At the HSE06 ΔSCF on r2SCAN geometries level, a Ga atom (with a share of the trapped electrons; neighbours O at 1.91, 1.92 and 1.94 Å; nearest metal Ga at 2.67 Å; 1.65 Å from the defect) at an O vacancy (charge 0; the missing O was bonded to 2 Ga and 1 Zn; nearest metals Ga at 1.4 Å, Ga at 1.7 Å, Zn at 2.1 Å, Ga at 3.5 Å and Ga at 3.8 Å) in a-GaZnO (Ga:Zn = 2:1) (remark: not checked against measurements; a learned potential made the glass) shows a Ga 2p core-level binding energy shift relative to the Ga average in the defect-free film of -0.27 eV.

According to r2SCAN on HSE06 geometries, antisite oxygen on the nitrogen sublattice adjacent to silicon-site aluminum (O_N–Al_Si) in disilicon dinitride oxide (Si2N2O) in Cmc2_1, #36 (charge +1, spin 1/2, about C1 symmetry, nucleus: Si with 1 O at 1.60 Å and 3 N at 1.70 to 1.76 Å, 1.76 Å from the atom with the most spin) (remark: the isotropic part lacks core polarization) has an A_iso(²⁹Si) of 21.7 MHz and an anisotropic HF interaction constant b for ²⁹Si (defined by A∥ = a + 2b) of -0.28 MHz.